Computed values

* Sc2CrAg (P4/mmm): SevenNet-0 (machine-learned potential) Voigt–Reuss–Hill shear modulus 14.44 GPa, modulus of elasticity (Hill average) 40.83 GPa, elastic constant C11 131.1 GPa, elastic constant C12 69.53 GPa, elastic constant C13 59.65 GPa, elastic constant C33 88.16 GPa
* C4H8N10O8 (P-1): HSE06+D3(BJ) (remark: doubtful) effective mass of electrons 4.08 m0